[r2SCAN+D4] orthorhombic K2CuBi (Cmcm): E_f = -0.26 eV atom⁻¹
[HSE06] tetragonal ZnAlBS4 (I-4): E_f = -0.85 eV atom⁻¹
[r²SCAN] rhombohedral HgHfCl6 (R-3): lowest zone-centre optic mode frequency (negative when imaginary) = 41.62 cm-1, orientationally averaged electronic relative permittivity εr,∞ = 4.094, zero-frequency electronic refractive index (directional average) = 2.023, linear birefringence (e-ray index minus o-ray index) = 0.060
[GAM] tetragonal Tl2SnTe (I-42d): volume per atom = 45.4 Å3/atom
[HSE06] AgZn2GaO4 (I-42m): calculated Eg = 1.64 eV
[GGA-PBEsol] tetragonal Sn3Te (P4/mmm): phonon resistivity ρph perpendicular to c at T = 300 K = 19.07 micro-ohm cm, ρph(300 K) along c = 15.23 micro-ohm cm, λ = 0.677, electronic mean free path at T = 300 K = 8.256 nm
[TASK] monoclinic SnPb2SiO8 (C2/m), constrained to the SnGe2SiO8 lattice: calculated lowest direct band-gap energy E_dir = 3.333 eV
[BEEF-vdW] GaAl2B2As5 (Imm2): effective mass of electrons = 0.36 m₀
[HSE06] cubic SnRuGe (F-43m): calculated Eg = 0.00 eV
[r²SCAN] trigonal Zn3STe2 (P3m1): effective mass of electrons = 0.16 m₀
[LDA] CrCo3 (Pm-3m): volume per atom = 9.8 Å3/atom
[r2SCAN+rVV10] rhombohedral PbB2SnO6 (R-3): calculated Eg = 4.00 eV
[GGA-PBEsol] cubic rubidium silver bismuth chloride (Rb2AgBiCl6) (Fm-3m), constrained to the Cs2AgBiCl6 lattice: effective mass of electrons = 0.37 m₀
[HSE06] tetragonal ZnScZr2 (P4mm), constrained to the MgScZr2 lattice: DOS within ~0.2 eV of EF = 0.895 states/eV per atom, mean Fermi speed = 2.372 10⁵ m/s
[GGA-PBEsol] hexagonal scandium monotelluride (ScTe) (P-6m2): bulk modulus K = 71 GPa
[r²SCAN] rhombohedral YInSTe (R3m): volume per atom = 30.7 Å3/atom